DFT results

compound & symmetry & system & theory & remark & relative energy vs. the Cm ordering with 37% heteroatomic pairs [meV atom⁻¹] \\
\hline
Fr5BrClI3 & No. 1 & ordered, space group P1, 40% unlike pairs & HSE06 & doubtful: it includes the strain energy of another functional's geometry & -0.236 \\
InAl2B2As5 & No. 1 & ordered, space group P1, 63% unlike pairs & MN15 & doubtful: it includes the strain energy of another functional's geometry & -20.11 \\